Simulation summary

[PET-MAD-S 1.6 (machine-learned potential)] CaYPt2 (P4/mmm), neutral Ca-on-Y antisite, 32-atom cell, from the pure elements: E_form = 0.78 eV
[DFT-r2SCAN] CaRh2P2 (I4/mmm), Pt-for-Rh substitution, on 1 of 10 sublattice sites: unit cell dimension a = 4.023 angstrom, lattice constant c = 9.676 angstrom, average distance from the dopant site to its 4 nearest neighbors = 2.461 angstrom, ΔV_atom/V_atom = 0.513 %
[DFT-PBEsol] YFeIrSi2 (I-4m2), Co-for-Fe substitution, on 1 of 5 sublattice sites: DOS within ~0.4 eV of EF = 0.507 states/eV per atom
[DFT-PBEsol] Au4Cu2Zn3 (C2/m), (010) surface, 7.6 Å film: work function = 4.71 eV
[DFT-r2SCAN] lanarkite (Pb2SO5): static relative permittivity = 24.7
[SevenNet-0 (machine-learned potential)] Sc4InN3 (P63/mmc), neutral Sc on the In site, 48-atom supercell, elemental reference states: E_form = 0.39 eV
[DFT-PBEsol] PdAu7 (Fm-3m), Ag-for-Au substitution (next to 12 Au), 14.3% Ag substitution: DOS within ~0.4 eV of EF = 0.314 states/eV per atom
[DFT-r2SCAN] Nb4GaTe6Se2 (Imm2): DOS within ~0.4 eV of EF = 0.410 states/eV per atom
[DFT-PBEsol] Mg4La2AuAg (Amm2), (110) surface, 9.9 Å film: work function = 3.50 eV
[PBEsol+D3(BJ)] Mg3Zn4O7 (Imm2), N-for-O substitution (site 4 of 4), on 1 of 14 sublattice sites: net spin magnetic moment per cell = 1 Bohr magnetons, largest local spin magnetic moment μ_spin = 0.601 Bohr magnetons
[DFT-PBEsol] Au2In2Bi (100) surface (Cmc21), 8.6 Å thick: DOS within ~0.2 eV of EF = 0.374 states/eV per atom
[DFT-r2SCAN] SrTa4O11 (P6322), Ag-for-Ta substitution (site 1 of 2), on 1 of 8 sublattice sites: unit cell dimension a = 6.253 angstrom, lattice constant c = 12.33 angstrom, average distance from the dopant site to its 6 nearest neighbors = 1.998 angstrom, ΔV_atom/V_atom = -0.503 %
[DFT-r2SCAN] Tl2Cu2SnSe4 (110) surface (Fmm2), 16.0 Å thick: VBM depth below vacuum = 5.26 eV
[DFT-PBEsol] ordered Sn0.5Ge0.0625Si0.4375 (P-4), neutral Si self-interstitial, 32-atom supercell: computed energy separation between the highest filled and lowest empty states = 0.000 eV
[r2SCAN+rVV10] In6N2P3As (P3m1), C-for-N substitution (site 2 of 2), on 1 of 8 sublattice sites (remark: doubtful: the moment doesn't fit the electron count, so bands are partly filled on this k-mesh): net spin magnetic moment per cell = 0.682 Bohr magnetons, largest local spin magnetic moment μ_spin = 0.076 Bohr magnetons
[PBEsol+SOC] Mg2Fe3P (R-3m), neutral Fe vacancy, 24-atom supercell (remark: not the ground state): DOS within ~0.4 eV of EF = 0.811 states/eV per atom, net spin magnetic moment per cell = 18.71 Bohr magnetons, largest local spin magnetic moment μ_spin = 1.860 Bohr magnetons, maximum absolute site-resolved orbital moment m_orb = 0.058 Bohr magnetons
[DFT-HSE06] wurtzite-derived Zn3MoN4, Ta-for-Mo substitution, on 1 of 4 sublattice sites: computed width of the largest electronic gap close to EF = 3.152 eV, computed energy separation between the highest filled and lowest empty states = 0.000 eV
[DFT-HSE06] Ba7F12Cl2 (P-6), neutral Cl vacancy (15-fold site), 42-atom cell: computed width of the largest electronic gap close to EF = 5.155 eV, computed energy separation between the highest filled and lowest empty states = 1.176 eV, net spin magnetic moment per cell = 1 Bohr magnetons, largest local spin magnetic moment μ_spin = 0.014 Bohr magnetons
[DFT-r2SCAN] VSnS4 (Imma), neutral Sn vacancy, 36-atom supercell: DOS within ~0.4 eV of EF = 0.399 states/eV per atom, near-EF spin polarization = 45.62 %, net spin magnetic moment per cell = 2.515 Bohr magnetons, largest local spin magnetic moment μ_spin = 1.093 Bohr magnetons
[PET-OMat-S (machine-learned potential)] HfTiNbSi6 (Imm2): bulk modulus = 137 GPa
[SevenNet-l3i5 (machine-learned potential)] NdIrInAl3Ga (Fmmm) (remark: not the ground state): VRH shear modulus G = 34.97 GPa, E_VRH = 92.66 GPa, maximum zone-centre vibrational frequency of the computational cell = 329.9 cm-1, ΔE_mix vs. P4/mmm NdIrInGa4 and P4/mmm NdIrInAl4 = -0.482 meV atom⁻¹, polycrystalline Poisson's ratio ν (Hill average) = 0.325, polycrystalline longitudinal elastic wave velocity vl = 4.335 km s⁻¹
[DFT-PBEsol] PdZnF4 (I-4), neutral Pd vacancy, 24-atom supercell: largest local spin magnetic moment μ_spin = 0.379 Bohr magnetons
[DFT-r2SCAN] Ti2Fe2IrRhAl2 (P-4m2), neutral Ti on the Rh site, 32-atom supercell, elemental reference states (remark: doubtful): E_form = 2.96 eV
[MS-B86bl] SrAg3Ga (100) surface (I4mm), 4.7 Å thick: work function = 3.28 eV